lanthanum(III) selenide (P21/m), (010) surface plane, thickness t = 10.6 Å by HISS → calculated VBM–CBM gap 2.36 eV [measured: bulk La2Se3 (I-43d): band gap 2.3 eV]
Bi4Cd3SrK4 (I-42m) by GW (G₀W₀@r²SCAN) → calculated VBM–CBM gap 0.48 eV
Al2GaInP4 (I-42m), (100) surface plane, thickness t = 13.9 Å by mTASK → calculated VBM–CBM gap 2.15 eV
SrHSBr (P63mc) by TASK → calculated VBM–CBM gap 6.19 eV